Relaxed structures from a DFT study of Sb substituting for Si at the coincidence interface of tetragonal MoSi2(110) with N-terminated TiN(111)

They can include metastable forms and reference structures, such as a clean host or a free molecule. Learned potentials proposed many of the starting structures, and made any amorphous part.

A slab (Mo26N36SbSi51Ti27, net moment 0.8 μB), relaxed in r2SCAN with the first 30 atoms held:
141
Lattice="9.0347 0 0 4.4959 7.8367 0 0 0 35.65" pbc="T T F"
Ti 1.481 0.875 12.351
Ti 4.508 0.895 12.445
Ti 7.517 0.874 12.396
Ti 2.994 3.488 12.399
Ti 5.972 3.499 12.375
Ti 9.009 3.476 12.351
Ti 4.486 6.066 12.375
Ti 10.533 6.091 12.445
Ti 7.482 6.087 12.453
N 2.892 0.066 13.424
N 4.514 2.606 13.414
N 9.011 5.101 13.424
N 6.029 5.245 13.409
N 12.02 5.245 13.414
N 6.098 0.053 13.511
N 10.524 2.616 13.512
N 0.005 0.003 13.567
N 7.52 2.629 13.567
Mo 9.047 1.76 15.047
Si 2.433 0.372 15.161
Si 6.674 0.386 15.235
Si 2.192 3.023 15.203
Si 6.799 3.035 15.232
Si 9.047 4.551 15.161
Si 4.495 7.013 15.232
Mo 4.515 1.828 15.449
Mo 11.346 5.633 15.449
Mo 6.718 5.645 15.455
Si 4.536 4.381 15.595
Si 8.975 6.952 15.67
Sb 7.504 0.867 5.13
N 6.095 0.051 6.421
N 8.937 0.055 6.419
N 7.513 2.514 6.419
N 4.515 2.603 6.525
N 10.504 2.604 6.52
N 6.005 5.232 6.468
N 9.003 5.229 6.466
N 12.018 5.247 6.525
N 7.495 7.833 6.466
Ti 7.503 4.369 7.24
Ti 6.002 6.96 7.24
Ti 8.992 6.962 7.234
Ti 2.993 1.738 7.282
Ti 4.495 4.357 7.282
Ti 10.511 4.357 7.282
Ti 9.095 1.788 7.444
Ti 5.917 1.793 7.477
Ti 12.014 6.867 7.477
N 1.491 0.864 8.735
N 4.509 0.857 8.735
N 6.014 3.49 8.727
N 9.005 3.49 8.735
N 4.499 6.107 8.727
N 7.509 6.102 8.694
N 10.501 6.111 8.735
N 7.512 0.872 8.812
N 2.992 3.486 8.762
Ti 3.017 0.015 9.901
Ti 1.507 2.626 9.934
Ti 4.489 2.632 9.947
Ti 2.996 5.211 9.947
Ti 5.992 5.224 9.894
Ti 9.028 5.235 9.901
Ti 6.025 0.01 9.974
Ti 9.016 0.013 9.951
Ti 7.516 2.603 9.951
N 2.995 1.737 11.134
N 9.018 1.744 11.144
N 7.512 4.368 11.117
N 10.511 4.36 11.134
N 6.006 6.968 11.117
N 9.004 6.969 11.147
N 6.008 1.746 11.152
N 4.501 4.36 11.161
N 12.018 6.968 11.152
Si 10.126 2.386 17.501
Si 3.378 1.13 17.616
Si 7.934 1.116 17.559
Si 5.644 2.397 17.617
Mo 7.901 3.7 17.584
Si 10.174 4.994 17.615
Si 12.401 6.33 17.617
Mo 5.62 7.639 17.585
Mo 3.366 3.703 17.664
Si 5.654 5.029 17.67
Si 7.865 6.309 17.711
Mo 10.167 7.642 17.655
Si 2.242 0.447 19.869
Si 6.776 0.446 19.893
Mo 4.519 1.746 19.884
Mo 9.034 1.753 19.861
Si 2.256 3.061 19.885
Si 6.788 3.063 19.859
Si 9.015 4.349 19.868
Si 4.485 4.351 19.89
Mo 6.761 5.67 19.889
Mo 11.276 5.678 19.882
Si 4.515 6.992 19.86
Si 9.038 6.99 19.905
Si 3.398 1.109 22.142
Si 7.913 1.105 22.126
Si 5.638 2.403 22.149
Mo 3.385 3.713 22.13
Mo 7.893 3.715 22.125
Si 10.166 5.023 22.133
Si 12.404 6.319 22.139
Mo 5.631 7.627 22.127
Mo 10.15 7.633 22.149
Si 10.152 2.399 22.157
Si 5.644 5.022 22.167
Si 7.876 6.319 22.16
Mo 9.047 1.771 24.335
Si 2.265 0.433 24.42
Mo 4.506 1.766 24.392
Si 6.779 3.037 24.431
Si 2.258 3.058 24.434
Si 4.505 4.364 24.446
Si 8.99 4.357 24.371
Mo 6.763 5.668 24.41
Mo 11.284 5.653 24.383
Si 4.507 7.014 24.395
Si 9.05 6.994 24.424
Si 6.8 0.454 24.472
Si 10.069 5.088 26.504
Si 3.546 1.056 26.646
Si 10.063 2.246 26.567
Mo 7.9 3.767 26.622
Si 12.492 6.303 26.561
Mo 5.673 7.576 26.59
Mo 10.229 7.611 26.621
Si 5.651 2.41 26.654
Mo 3.33 3.739 26.687
Si 7.904 6.362 26.738
Si 5.62 4.999 26.811
Mo 9.812 3.688 28.543
Mo 2.317 1.676 28.635
Si 11.005 5.908 28.585
Si 6.552 6.956 28.833
Si 7.704 4.982 28.894
Si 3.254 3.961 29.213
